With LAK, we obtain for hexagonal Ni2SrGe in P63/mmc, No. 194 (remark: not checked against measurements) a ρλ along the a axis at constant λ of 7.54 ×10⁻¹⁶ Ω m², a ρλ along the c axis at constant λ of 97.0 ×10⁻¹⁶ Ω m² and a ρλ averaged over directions at constant λ of 10.9 ×10⁻¹⁶ Ω m².
With scalar-relativistic r²SCAN, we obtain for an isolated neutral Cr–Sn atom pair (spin-polarized (unrestricted), lowest state found) (remark: spin-contaminated, so the true ground state's may differ) a net number of unpaired electrons at 1.6 Å of 4, a net number of unpaired electrons at 1.8 Å of 4, a net number of unpaired electrons at 2 Å of 4, a net number of unpaired electrons at 2.2 Å of 4 and a net number of unpaired electrons at 2.4 Å of 4.